Simulation summary

At the DFT (PBEsol) level, MgIn2GeO6 [P-6m2] (at 6 GPa) shows a theoretical smallest direct gap of 0.553 eV.
According to DFT-LDA, ZnSnSSe [No. 187] has a theoretical smallest direct gap of 1.038 eV.
At the rev-vdW-DF2 level, PbGeS2 [No. 26] ([100] axis strained uniaxially by -0.5%) shows a theoretical smallest direct gap of 1.240 eV.
At the DFT-LDA level, Zn5CdO6 [No. 8] (+2.4% equibiaxial strain in (100), other strain components zero) shows a theoretical smallest direct gap of 0.303 eV.